Calculated properties

Calculations on AcBeSi (actinium beryllium silicide) [P63/mmc] with DFT (r2SCAN) yield a minimum Grüneisen parameter of zone-center modes above 50 cm⁻¹ of 0.67, a mode Grüneisen parameter of the highest-frequency zone-center phonon of 1.49, a dω/dP of the highest-frequency Γ-point mode of 9.70 cm⁻¹ per GPa, a highest zone-centre vibrational wavenumber excluding the longitudinal-optical (LO) shift of 487 cm-1, a pressure slope dν/dP of the highest-wavenumber Raman band of 9.68 cm⁻¹ per GPa and a bulk modulus K under hydrostatic loading of 75 GPa.
Calculations on Co2AlGe2 (cobalt aluminum germanide) [P2/m] with r2SCAN+rVV10 yield a minimum Grüneisen parameter of zone-center modes above 50 cm⁻¹ of 1.35, a mode Grüneisen parameter of the highest-frequency zone-center phonon of 1.73, a pressure slope dν/dP of the highest-wavenumber Raman band of 3.89 cm⁻¹ per GPa, a dω/dP of the highest-frequency Γ-point mode of 3.89 cm⁻¹ per GPa, a highest zone-centre vibrational wavenumber excluding the longitudinal-optical (LO) shift of 390 cm-1 and a bulk modulus K under hydrostatic loading of 173 GPa.